Simulation summary

Task: estimate the optB88-vdW result for LuScAs2O8 (I-4m2, no. 119) ([001]–[100] shear strain: +1.5%).
Answer: calculated bandgap 3.45 eV